Simulation summary

AlGeTe$_3$ (space group P-31m, No. 162) was studied in optB86b-vdW, where its hole mass (harmonic mean over directions) equals 0.303 m_e.

Within SG4, KCdSbI$_5$Br (space group P1, No. 1) (remark: doubtful) is found to have a hole mass (harmonic mean over directions) of 1.900 m_e.

Within DFT (PBEsol), AgInTe2 (space group I-42m) (remark: doubtful) is found to have a hole mass (harmonic mean over directions) of 1.123 m_e.

Within r2SCAN meta-GGA, CsLaSSe (space group R3m, No. 160) is found to have a hole mass (harmonic mean over directions) of 0.806 m_e.

Within HISS+SOC, NaCuHgSnSSe$_3$ (space group P1, No. 1) is found to have a hole mass (harmonic mean over directions) of 0.382 m_e and an energy of mixing from Na2HgSnSSe3 and Cu2HgSnSSe3 in the Cm structure of 17.72 meV/atom.

Ba4SbI5 (space group C2/m) was studied in r2SCAN meta-GGA, where its hole mass (harmonic mean over directions) equals 0.798 m_e.

Within r2SCAN meta-GGA, LuH$_2$Se$_2$Cl (space group P2$_1$/m, No. 11) (remark: doubtful) is found to have a hole mass (harmonic mean over directions) of 0.620 m_e.

Cs$_2$GeCl$_5$I (space group I4mm, No. 107) was studied in BEEF-vdW, where its hole mass (harmonic mean over directions) equals 1.391 m_e, its shear modulus (Hill average) equals 4.94 GPa, its Young's modulus (Hill average) equals 12.69 GPa, its elastic constant C11 equals 17.98 GPa and its elastic constant C12 equals 5.62 GPa.

Within HSE06 hybrid DFT, GdGa$_3$O$_6$ (space group R3, No. 146) is found to have a hole mass (harmonic mean over directions) of 2.729 m_e, a shear modulus (Hill average) of 73.64 GPa, a Young's modulus (Hill average) of 194.9 GPa, a highest zone-centre vibration of the computed cell of 699.2 cm⁻¹, a largest spin moment on one atom of 6.911 μB and an energy of mixing from Ga2O3 and Gd2O3 in the R-3c structure of 52.72 meV/atom.

ScGaWO$_6$ (space group P-31c, No. 163) was studied in vdW-DF3-opt1, where its hole mass (harmonic mean over directions) equals 1.073 m_e.

Hf$_2$ZrS$_4$Se$_2$ (space group P3m1, No. 156) was studied in rVV10, where its hole mass (harmonic mean over directions) equals 0.310 m_e, its shear modulus (Hill average) equals 24.14 GPa, its Young's modulus (Hill average) equals 59.83 GPa, its elastic constant C11 equals 127.4 GPa and its elastic constant C12 equals 26.62 GPa.

Within DFT (PBEsol), MgCdSn$_2$P$_4$ (space group I-4, No. 82) is found to have a hole mass (harmonic mean over directions) of 0.203 m_e, a shear modulus (Hill average) of 27.77 GPa, a Young's modulus (Hill average) of 72.61 GPa, an elastic constant C11 of 86.94 GPa and an elastic constant C12 of 50.74 GPa.

Zn2InGa3O8 (space group R-3m) was studied in r2SCAN+D3(BJ)-ATM (remark: doubtful), where its hole mass (harmonic mean over directions) equals 1.965 m_e.

Within r2SCAN meta-GGA, SrCaAl$_2$Si$_2$O$_8$F$_2$ (space group C2, No. 5) (remark: doubtful) is found to have a hole mass (harmonic mean over directions) of 3.040 m_e.

Fr2LuInI6 (space group Fm-3m) was studied in SOGGA11, where its hole mass (harmonic mean over directions) equals 2.851 m_e, its elastic constant C11 equals 0.17 GPa, its elastic constant C12 equals 7.62 GPa and its elastic constant C44 equals 3.98 GPa.

Rb2K2SeS (space group Pmn21) was studied in HSE12s, where its hole mass (harmonic mean over directions) equals 1.743 m_e, its shear modulus (Hill average) equals 9.41 GPa, its Young's modulus (Hill average) equals 24.15 GPa, its highest zone-centre vibration of the computed cell equals 188.2 cm⁻¹, its energy of mixing from RbKS and RbKSe in the Pnma structure equals 3.335 meV/atom and its Poisson's ratio (Hill average) equals 0.283.